{"formula": "Re3Co3Pt2", "sg": "P-6m2, #187", "xc": "DFT-PBEsol", "magnetic moment per atom [μ_B/atom]": 0.32}
{"formula": "ScCo4Al8", "sg": "I4/mmm, #139", "case": "(110)-plane biaxial strain: +1.6%", "xc": "DFT-PBEsol", "strain perpendicular to the (110) plane [%]": -0.923}
{"formula": "GaSb", "sg": "P63mc", "case": "on the lattice of InSb", "xc": "DFT-PBE", "remark": "doubtful", "G_H [GPa]": 19.62, "Young's modulus (Voigt–Reuss–Hill average) [GPa]": 40.46, "C11 [GPa]": 41.70, "C12 [GPa]": 0.24, "C13 [GPa]": 0.38, "C33 [GPa]": 44.06, "experiment": "unstrained GaSb (cubic, F-43m): Young's modulus 76 GPa (298 K); unstrained GaSb (zincblende, F-43m): shear modulus 35.4 GPa (isotropic polycrystal average)"}
{"formula": "SnSi4C5", "sg": "P3m1, #156", "xc": "DFT-PBEsol", "C13 [GPa]": 61.82, "C33 [GPa]": 487.7, "C44 [GPa]": 123.3}
{"formula": "TaNbN2", "sg": "P3m1, #156", "xc": "SevenNet-0 (machine-learned potential)", "G_H [GPa]": 48.25, "Young's modulus (Voigt–Reuss–Hill average) [GPa]": 134.4, "C11 [GPa]": 262.2, "C12 [GPa]": 155.9, "C13 [GPa]": 163.0, "C33 [GPa]": 456.8}
{"formula": "AlB2N3", "sg": "Cm, #8", "xc": "DFT (LDA)", "remark": "doubtful", "directional harmonic mean hole mass ⟨1/m_h*⟩⁻¹ [m0]": 1.082}
{"formula": "HfV4C2N3", "sg": "R3m, #160", "case": "pressure: 8 GPa", "xc": "CHGNet 0.3.0 (machine-learned potential)", "V/N [Å³ per atom]": 9.2}
{"formula": "GaAlN2", "sg": "Cm, #8", "case": "(100)-plane biaxial strain: -3.6%", "xc": "DFT-PBE", "computed minimum direct band gap [eV]": 2.931}